Calculated properties

## Ge(100)-(2×1) with two H atoms per dimer, one at each end, surface Ge atom (bonded to 3 Ge, and to Si of the adsorbate; 0.1 Å above the adsorbate-free surface's top heavy atom) beside the adsorbed product of the step Ge-H* + SiMe3(NMe2) → Ge-SiMe3* + HNMe2, coverage 0.78 per nm²
r²SCAN on r²SCAN+rVV10 geometries results
remark: the product may have lower forms
atoms-in-molecules (AIM) charge on Ge in the ground state: -0.22 e
Bader atomic charge q(Ge) in the core-hole final state, hole charge counted: -0.63 e